First-principles data

extra oxygen atom in an interstitial position near the (001) Si/SiO2 boundary (atomistic model 2), 8.2 Å into the Si from interface 2, bonded to 2 Si at charge 0 by HSE (remark: one site in one model; shallow levels aren't counted) -> stable defect charge state q from VBM to CBM of Si 0.00 e
interstitial O near the interface of HfO2 on Si(001), 0.5 Å into the amorphous HfO2 from interface 1, the upper (001) face of Si against HfO2, bonded to 1 Hf + 2 Si at charge 0, bonded to 1 Hf + 1 Si at charge -2 by TASK (remark: one site in one model; shallow levels aren't counted; the defect moves or rebonds away from this site) -> stable defect charge state q from VBM to CBM of Si 0.00 e
regular Si atom (as a self-trapping site) near the interface of HfO2/SiO2 on Si(001) (model 2), 1.6 Å into the a-SiO2 layer from interface 3, its second interface with HfO2, bonded to 4 O by TASK (remark: one site in one model; shallow levels aren't counted) -> stable defect charge state q from VBM to CBM of Si 0.00 e
substitutional P on the Si site with added H near the Al2O3/Si(001) interface, 3.2 Å beneath the top (001) surface of Si in contact with Al2O3, interface 1 by TASK (remark: one site in one model; shallow levels aren't counted; the passivant doesn't stay bonded at the defect) -> stable defect charge state q from VBM to CBM of Si 0.00 e
V_Si-4H complex near the Si3N4/Si(001) interface, Si side of interface 1, d = 1.2 Å by HSE (remark: one site in one model; shallow levels aren't counted) -> stable defect charge state q from VBM to CBM of Si 0.00 e